Calculated properties

[r2SCAN meta-GGA] Ge4TeSe3, nanosheet (remark: doubtful: it relaxed to a cell whose proportions differ from the given one's by over 8%): electron affinity = 3.24 eV
[DFT (PBEsol)] In, (001)-oriented slab, about 12 Å thick: E_vac − EF = 3.97 eV
[DFT (PBE)] Pt3Se2S4, sheet (remark: doubtful: the cell and its end members may not have kept one structure): enthalpy of mixing from the two-dimensional end members PtSe2 and PtS2 of the same structure type = 4.183 meV/atom
[DFT (PBE)] Ga2Al2GeO8 (C2/m): computed Eg^dir = 3.017 eV
[DFT (PBEsol)] bcc Fe, (001) face, 9.8 Å film: D(E) averaged from about 0.2 eV below to about 0.2 eV above EF = 1.241 states/eV per atom, spin polarization ratio near the Fermi energy = -3.92 %, maximum atom-resolved spin moment = 2.867 μB
[DFT (PBE)] TaNbN2 (tantalum niobium nitride) (P-6m2, hexagonal): lattice parameter a = 2.973 angstrom, cell parameter along the c axis = 5.592 angstrom, D_calc = 11.71 g/cm^3, mean nearest-neighbour (NN) spacing = 2.213 angstrom, shortest interatomic distance = 2.212 angstrom
[DFT (PBEsol)] Y2AlSnSi2 (yttrium aluminum tin silicide) (C2/m, monoclinic), (010) face, 8.3 Å film: E_vac − EF = 3.69 eV
[DFT (PBEsol)] Hf3Ge2SiN8 (C2/m, monoclinic): D_calc = 8.637 g/cm^3, mean nearest-neighbour (NN) spacing = 1.991 angstrom, lattice parameter a = 10.35 angstrom, unit-cell edge length b = 6.014 angstrom, cell parameter along the c axis = 6.115 angstrom, interaxial angle β in the conventional cell = 123.9 °
[WC] ε-FeSi-type NiSi, (001) face, 4.5 Å film: E_vac − EF = 4.68 eV; vs experiment: NiSi (Pnma): work function 4.82 eV
[DFT (PBEsol)] Cu2TlTe2 (copper thallium telluride) (I4/mmm, tetragonal), (100) face, 5.9 Å film: E_vac − EF = 4.83 eV
[DFT (PBE)] MgHgSeTe (R3m), (11-20) surface, 6.7 Å film: VBM depth below vacuum = 5.36 eV
[PBE+D3(BJ)] NbWTe4 (niobium tungsten telluride) (Cm, monoclinic), nanosheet, 2 layers: E_vac − EF = 4.93 eV
[DFT (PBEsol)] tetragonal BaFe2As2 (I4/mmm), (101) surface, 3.8 Å film (remark: doubtful): D(E) averaged from about 0.2 eV below to about 0.2 eV above EF = 1.040 states/eV per atom
[PBEsol+D3(BJ)] CdTe (cadmium telluride): average electron effective mass = 0.06 m₀; vs experiment: electron mass 0.11 m_e (zincblende, 300 K)
[DFT (PBEsol)] MgCd3SSe3 (R3m, rhombohedral): formation enthalpy = -0.73 eV per atom
[DFT (PBEsol)] W3Mo2 (C2/m), (100) surface, 10.6 Å film: E_vac − EF = 4.22 eV
[DFT (PBEsol)] Nb2AsP (Imm2, orthorhombic), (010) face, 5.1 Å film: surface energy = 2.80 J/m²
[DFT (PBE)] SiGe5N8 (Pm, monoclinic), neutral missing N atom (VN) (site 1 of 8), 28-atom cell: average outward displacement of the defect's nearest neighbors = -0.074 angstrom, maximum displacement of a host atom from its unrelaxed position = 0.328 angstrom
[DFT (PBEsol)] Ba3Al2TiO8 (barium aluminum titanium oxide) (Cm, monoclinic), neutral missing O atom (VO) (site 8 of 8), 28-atom cell, from the pure elements: E_f = 5.81 eV
[DFT (PBEsol)] Al3PAsSb (Cm): lattice parameter a = 13.50 angstrom, unit-cell edge length b = 4.074 angstrom, cell parameter along the c axis = 5.758 angstrom
[r2SCAN meta-GGA] YScSi2O7 (C2, monoclinic): lattice parameter a = 6.716 angstrom, unit-cell edge length b = 8.679 angstrom, cell parameter along the c axis = 4.683 angstrom
[DFT-LDA] HfZrTiN3 (hafnium zirconium titanium nitride) (C2, monoclinic): D(E) averaged from about 0.4 eV below to about 0.4 eV above EF = 0.377 states/eV per atom
[revPBE+D3(BJ)] La3AlC (Pm-3m), Sb substituting for Al, 1 in 8 (remark: doubtful: it includes the strain energy of another functional's geometry): substitutional energy = -2.48 eV
[DFT (PBEsol)] GeSiO4 (Cmmm, orthorhombic), (100) face, 12.1 Å film: electron affinity = 5.28 eV
[rev-vdW-DF2] SnPtS4 (P2/m), sheet, 2 layers: electron affinity = 5.07 eV
[LAK] In5As2Sb3 (I-4m2, tetragonal), (100) face, 9.2 Å film (remark: doubtful: it includes the strain energy of another functional's geometry): surface energy = 0.46 J/m²
[r2SCAN meta-GGA] Na-Cd-Pb compound Na2CdPb (F-43m, cubic), substitutional Ga impurity at the Cd site (GaCd), 1 in 8: D(E) averaged from about 0.4 eV below to about 0.4 eV above EF = 0.192 states/eV per atom
[DFT (PBEsol)] LiAg3Cl4 (lithium silver chloride) (C2/m, monoclinic), (100) face, 12.8 Å film: VBM depth below vacuum = 6.10 eV
[DFT-LDA] La7RuPdTe2 (lanthanum ruthenium palladium telluride) (Cm, monoclinic), substitutional Cl impurity at the Te site (ClTe) (7-fold site), 25% Cl: D(E) averaged from about 0.4 eV below to about 0.4 eV above EF = 1.050 states/eV per atom
[DFT (PBEsol)] Pd4Ni2Si3 (palladium nickel silicide) (Amm2, orthorhombic), (010) face, 5.3 Å film: E_vac − EF = 4.80 eV
[LAK] CaMgC4 (Cm), (010) surface, 7.4 Å film: computed Eg^dir = 3.419 eV
[PBE+D3(BJ)] HfSnS4 (hafnium tin sulfide) (C2/m, monoclinic), nanosheet, 2 layers: mean nearest-neighbour (NN) spacing = 2.549 angstrom, height difference Δz between the highest and lowest atoms = 8.789 angstrom, average layer spacing d_avg = 5.845 angstrom